Calculated properties

r2SCAN run on HfTa2Mo (space group P4/mmm) finished: ρλ product along the least favorable axis = 10.9 ×10⁻¹⁶ Ω m²
r2SCAN run on La3IrSn2 (space group Pnma), 119Sn Mössbauer spectrum finished: mean IS (vs. CaSnO3 or SnO2) = 1.86 mm/s